Computed values

With r²SCAN+rVV10, we obtain for Y8C3S (space group No. 166) a mean Bader basin volume (Y) of 23.3 Å³, a mean Bader basin volume (C) of 21.8 Å³ and a mean Bader basin volume (S) of 26.9 Å³.